formula	theory	remark	thermochemical onset at 0 K [eV]
gas-phase dissociative ionization e⁻ + GeMe2(NMe2) → GeMe(NMe2) + CH3⁺ + 2 e⁻	CCSD(T)//ωB97X-D3(BJ)	not checked against measurements	11.24